Computed values

AlGaNa2Se4 (I-4); r2SCAN+rVV10; nearest-neighbour bond length d(Al–Se): 2.38 angstrom; nearest-neighbour bond length d(Ga–Se): 2.40 angstrom; nearest-neighbour bond length d(Na–Se): 2.87 angstrom
LaRuAs2 (I4/mmm); DFT (r2SCAN); formation energy per atom: -1.01 eV/atom